Computed values

A Ca substitutional on Bi in tetragonal zircon BiVO4 in I41/amd (1/6 substitution) was studied in HSE06, where its computed width of the largest electronic gap close to E_F equals 3.393 eV and its computed energy of the lowest unoccupied state relative to the highest occupied state equals 0.000 eV.
A Pt substitutional on Ir (site 1 of 2) in Ti2MnIr2NiAl2 in P-4m2 (1/8 substitution) was studied in HSE06, where its ΔE_sub equals 0.02 eV.
Within r2SCAN+SOC, a Mo substitutional on Ti (site 1 of 7) in Ti13Nb3 in Amm2 (1/26 substitution) (remark: doubtful: it includes the strain energy of another functional's geometry) is found to have a ΔE_sub of -0.18 eV.
A neutral In monovacancy (site 6 of 7) in In7GaTe2Se6 in P3m1 (relative to the pure elements, supercell of 48 atoms) was studied in rVV10, where its formation enthalpy equals 2.24 eV.
Within LDA, NiPd2Si4 in C2/m (remark: doubtful: it includes the strain energy of another functional's geometry) is found to have a Pd3Si4–Ni3Si4 mixing energy (C2/m endmembers as reference) of 2.589 meV per atom.
An Ag substitutional on Ir (next to 12 Ir) in NbIr7 in Fm-3m (1/28 substitution) was studied in HSE06 (remark: doubtful), where its ΔE_sub equals 1.21 eV.
A (0 1 0)-oriented surface of double perovskite MgLa2RhO6 (5.6 Å thick) was studied in HSE06, where its magnetic moment equals 0.10 μ_B/atom.
Within SOGGA, InAlGaP2As in C2 is found to have a cell volume per atom of 22.5 Å3/atom.
A Ge substitutional on Sn in Ca2Pt2Sn in C2/m (1/6 substitution) was studied in rev-vdW-DF2, where its electronic DOS in a window of about ±0.4 eV centered on the Fermi energy equals 0.458 states/eV per atom.
SrCa4Ag2 in P21/m was studied in PET-OMat-S (machine-learned potential), where its incompressibility equals 23 GPa.
Within SCAN+rVV10, the (10-11) surface of Sb3Te2 in R-3m (10.9 Å film) is found to have a computed energy gap of 0.00 eV.
Rb2ZrBrCl5 in I4mm was studied in PBEsol (remark: doubtful), where its electron effective mass m* equals 1.61 m_0.
A (1 0 0)-oriented surface of Tl2ZnSnSe4 in I-42m (12.0 Å thick) was studied in r2SCAN+SOC (remark: doubtful: it includes the strain energy of another functional's geometry), where its specific surface energy equals 0.20 J/m².
Within vdW-DF-cx, a (1 1 0)-oriented surface of Ta5Nb4Pt in P4/mmm (9.3 Å thick) (remark: doubtful: it includes the strain energy of another functional's geometry) is found to have a specific surface energy of 2.72 J/m².
La3Rh4Ga2 in C2/m was studied in PBEsol, where its ΔH_f equals -0.74 eV/atom.
Within HSEsol, a (0 1 0)-oriented surface of Sr2Ni2As2N in C2/m (4.0 Å thick) is found to have a computed energy gap of 0.00 eV.